A nearest-neighbor Al_Y–Hf_Y pair in C-type yttrium oxide (charge -1, on the Y site with 6 O at 2.25 to 2.33 Å and the Y site with 6 O at 2.28 Å, atom: Hf with 6 O at 1.97 to 2.21 Å, part of the defect) was studied in HSE06 ΔSCF on r2SCAN geometries (remark: such values missed their lab check, which had only other elements; the frozen core may make Hf's shifts 10 to 20% too large), where its Hf 4f core-level binding energy shift relative to substitutional Hf on the Y site in charge state +1 equals -1.09 eV. Within PBEsol ΔSCF on HSE06 geometries, a Hf atom (bonded to 6 O at 2.02 to 2.32 Å and 2 F at 2.14 to 2.50 Å; bonded to the added F; 0.2 Å into the amorphous HfO2 from the interface) at an O vacancy with added 2 F (charge 0; 0.2 Å into the amorphous HfO2 from the interface) in a stack of a-HfO2 on a-InGa3Zn2O8 (remark: atoms' shifts narrowly missed their lab check; one small model of the interface; includes a wider rearrangement of the stack; a lower structure may be missing; the frozen core made Hf's shifts 21% too large in test molecules) is found to have a Hf 4f core-level shift with respect to the mean binding energy in the interior of a-HfO2 without the defect of -0.04 eV, a Hf 4f binding energy shift due to initial-state effects, relative to the line averaged over the interior of the amorphous HfO2 before the defect is introduced of -0.09 eV and a final-state contribution to the Hf 4f core-level shift relative to the mean line inside defect-free amorphous HfO2 of 0.05 eV.